Simulation summary

Compound; Symmetry; System; Method; Remark; Result
cubic TiN; Fm-3m, No. 225; carbon hopping between interstitial positions, stable site: C on an N site with the N kicked out, topmost saddle of the 3D hopping network, C next to 2 N; r2SCAN meta-GGA; -; "shortest C-N distance 1.40 Å; distance of C from the nearest ideal N site 1.50 Å; length of C's hop 0.51 Å"
NH3* → NH2* + H* on Ru(0001) already carrying 2.9 × 10¹⁴ CH2CHCH2/cm²; -; surface cell area 1.02 nm²; harmonic transition-state theory on rev-vdW-DF2; "this method missed its lab check on clean surfaces' barriers; any barrier to entering the layer is left out"; log10 of the reaction probability per collision from the gas (300 °C, if the layer doesn't block it) -3.9
amorphous In-Ga-Zn-O (In:Ga:Zn = 1:1:2); -; "In atom (with a share of the trapped electrons; neighbours O at 2.11, 2.14, 2.29 and 2.30 Å; nearest metal Ga at 2.67 Å; 1.62 Å from the defect) at an O vacancy (charge 0; the missing O was bonded to 1 In, 1 Ga and 2 Zn; nearest metals Ga at 1.6 Å, In at 1.6 Å, Zn at 2.7 Å, Zn at 2.9 Å and Ga at 3.1 Å)"; r2SCAN meta-GGA; a learned potential made the glass; gain of s electrons in the atom's sphere (relative to the same atom without the defect) 0.10
diffusion of the pair of substitutional Sn and a vacancy on Si sites along the (113) twin boundary in C54 TiSi2; -; a, b, c in order of increasing length; RPBE; not checked against measurements; segregation energy from the same defect in bulk TiSi2 (negative if bound) -2.50 eV